orthorhombic TiNb2Mo3 (010) surface (Cmm2, orthorhombic), 4.5 Å slab | hybrid DFT (HSE06) | density of states within about 0.2 eV of the Fermi level: 0.770 states/eV per atom